Simulation summary

When La3In4Ge2 (C2/m) is calculated with r2SCAN, the density of states within about 0.2 eV of the Fermi energy is 0.357 states/eV per atom.
We ran rev-vdW-DF2 on HfNbSe2Te2 (C2/m) (-0.5% biaxial strain in the (100) plane) and found that its density of states within about 0.2 eV of the Fermi energy is 0.493 states/eV per atom, its E_strain is 0.507 meV per atom and its mean biaxial stress (tension positive) is -0.567 GPa.
When Co3Ni2Cu2 (R3m) is calculated with r2SCAN, the density of states within about 0.2 eV of the Fermi energy is 0.768 states/eV per atom, the spin polarisation of the electronic states near the Fermi level is -65.36 % and the largest local magnetic moment (spin contribution) is 1.910 μ_B.
When SrLi2InGe (I4mm) is calculated with WC, the density of states within about 0.2 eV of the Fermi energy is 0.470 states/eV per atom.
When Ru2NiAl3 (P4/mmm) is calculated with optPBE-vdW, the density of states within about 0.2 eV of the Fermi energy is 0.574 states/eV per atom.
We ran SG4 on Sc4PdPt3 (R-3m) (on the lattice of Sc4PdNi3) and found that its density of states within about 0.2 eV of the Fermi energy is 0.618 states/eV per atom.
When MnNi5 (P-62m) (-2.25% biaxial strain in the (0001) plane) is calculated with HSE06, the density of states within about 0.2 eV of the Fermi energy is 0.365 states/eV per atom, the spin polarisation of the electronic states near the Fermi level is -40.93 % and the largest local magnetic moment (spin contribution) is 3.980 μ_B.
We ran LAK on Al3SbAs2 (P-3m1) and found that its density of states within about 0.2 eV of the Fermi energy is 0.304 states/eV per atom.
When Ta2MoOs (Fm-3m) is calculated with PBEsol, the density of states within about 0.2 eV of the Fermi energy is 0.271 states/eV per atom, the Fermi-surface average of v_F is 5.025 10⁵ m/s, the isotropic shear modulus μ (Hill approximation) is 143.6 GPa, the isotropic Young's modulus in the Voigt–Reuss–Hill (VRH) scheme is 369.1 GPa, the c11 is 531.2 GPa and the c12 is 164.4 GPa.
We ran PBEsol on MnFe3 (Pmma) and found that its density of states within about 0.2 eV of the Fermi energy is 1.152 states/eV per atom, its spin polarisation of the electronic states near the Fermi level is 47.09 % and its largest local magnetic moment (spin contribution) is 2.212 μ_B.
We ran WC on RuPtGe2Si2 (R-3m) and found that its density of states within about 0.2 eV of the Fermi energy is 0.439 states/eV per atom.
We ran PBEsol on V5Al (C2/m) and found that its density of states within about 0.2 eV of the Fermi energy is 1.266 states/eV per atom, its isotropic shear modulus μ (Hill approximation) is 50.04 GPa, its isotropic Young's modulus in the Voigt–Reuss–Hill (VRH) scheme is 137.2 GPa, its Hill-averaged Poisson ratio is 0.370, its longitudinal wave speed c_L in a polycrystal is 6.446 km/s and its polycrystalline transverse sound velocity is 2.924 km/s.
When Nb2Mo5 (I4/mmm) (-0.8% uniaxial strain along [110]) is calculated with PBEsol, the density of states within about 0.2 eV of the Fermi energy is 0.534 states/eV per atom, the E_strain is 0.813 meV per atom and the longitudinal stress in uniaxial tension (+) or compression (−) is -2.095 GPa.
We ran r2SCAN+SOC on GaMnRh2 (P4/mmm) and found that its density of states within about 0.2 eV of the Fermi energy is 0.486 states/eV per atom, its largest local magnetic moment (spin contribution) is 3.830 μ_B and its maximum on-site orbital magnetic moment (absolute value) is 0.016 μ_B.
When ordered Cd0.25Zn0.75S0.75Se0.25 (R3m) is calculated with r2SCAN, the density of states within about 0.2 eV of the Fermi energy is 0.091 states/eV per atom.
We ran GAM on TaW2S6 (Cm) (+1.6% uniaxial strain along [010]) and found that its density of states within about 0.2 eV of the Fermi energy is 0.297 states/eV per atom.
We ran PBEsol on Co2B (P63/mmc) (on the lattice of Pt2B) and found that its density of states within about 0.2 eV of the Fermi energy is 1.084 states/eV per atom, its spin polarisation of the electronic states near the Fermi level is -64.34 %, its c11 is 42.80 GPa, its c12 is -19.70 GPa, its c13 is -72.79 GPa and its c33 is -114.8 GPa.
When Ca2ReRh3 (R-3m) is calculated with r2SCAN, the density of states within about 0.2 eV of the Fermi energy is 0.477 states/eV per atom.
When Pt5Al3 (Cmmm) is calculated with PBEsol, the density of states within about 0.2 eV of the Fermi energy is 0.303 states/eV per atom, the isotropic shear modulus μ (Hill approximation) is 83.55 GPa, the isotropic Young's modulus in the Voigt–Reuss–Hill (VRH) scheme is 223.1 GPa, the Hill-averaged Poisson ratio is 0.335, the longitudinal wave speed c_L in a polycrystal is 4.709 km/s and the polycrystalline transverse sound velocity is 2.344 km/s.
We ran r2SCAN on Co2Pb5 (R-3m) (on the lattice of Pt2Pb5) and found that its density of states within about 0.2 eV of the Fermi energy is 0.760 states/eV per atom, its c11 is 54.18 GPa, its c12 is 22.49 GPa, its c13 is 31.37 GPa, its c33 is 23.54 GPa and its c44 is 25.16 GPa.
When BaFeRhO6 (P312) (at 4.5 GPa) is calculated with PBEsol+SOC (remark: doubtful), the density of states within about 0.2 eV of the Fermi energy is 0.275 states/eV per atom, the largest local magnetic moment (spin contribution) is 1.740 μ_B and the maximum on-site orbital magnetic moment (absolute value) is 0.014 μ_B.
When BaMnNiP2 (I-4m2) (+4.5% shear strain between [001] and [100]) is calculated with rMS-RPBEl, the density of states within about 0.2 eV of the Fermi energy is 0.399 states/eV per atom.
We ran MS2 on iron disilicide (Fm-3m) (+1.5% biaxial strain in the (111) plane) and found that its density of states within about 0.2 eV of the Fermi energy is 0.869 states/eV per atom and its Fermi-surface average of v_F is 4.124 10⁵ m/s.
We ran WC on VWB2 (Amm2) and found that its density of states within about 0.2 eV of the Fermi energy is 0.448 states/eV per atom and its Fermi-surface average of v_F is 4.667 10⁵ m/s.
When Cr2Ir (Cmcm) is calculated with PBEsol, the density of states within about 0.2 eV of the Fermi energy is 1.216 states/eV per atom.
We ran HSE03 on Pd3Mn7 (C2/m) and found that its density of states within about 0.2 eV of the Fermi energy is 0.417 states/eV per atom, its spin polarisation of the electronic states near the Fermi level is -45.72 % and its largest local magnetic moment (spin contribution) is 4.083 μ_B.
We ran HSE06 on Sc5Ag4Si (P4/mmm) (remark: doubtful: the average over energy may be far from the value at the Fermi level itself, and can even change the other way) and found that its density of states within about 0.2 eV of the Fermi energy is 0.589 states/eV per atom.
We ran vdW-DF on Sb3Se4 (R-3m) (-3.6% uniaxial strain along [11-20], other dimensions held) and found that its density of states within about 0.2 eV of the Fermi energy is 0.469 states/eV per atom, its E_strain is 5.261 meV per atom and its longitudinal stress in uniaxial tension (+) or compression (−) is -1.677 GPa.
When NbWCN (P3m1) (at 9 GPa) is calculated with WC, the density of states within about 0.2 eV of the Fermi energy is 0.445 states/eV per atom.
When PtCu6In (P-6m2) (at 5 GPa) is calculated with BEEF-vdW, the density of states within about 0.2 eV of the Fermi energy is 0.339 states/eV per atom.
When Y3Rh2Pt (P4/mmm) is calculated with r2SCAN+SOC (remark: doubtful), the density of states within about 0.2 eV of the Fermi energy is 0.411 states/eV per atom.
When Cs2CrBr6 (Fm-3m) (+3% uniaxial strain along [110], other dimensions held) is calculated with r2SCAN, the density of states within about 0.2 eV of the Fermi energy is 1.674 states/eV per atom, the spin polarisation of the electronic states near the Fermi level is 50.26 %, the largest local magnetic moment (spin contribution) is 2.909 μ_B, the E_strain is 1.364 meV per atom and the longitudinal stress in uniaxial tension (+) or compression (−) is 0.475 GPa.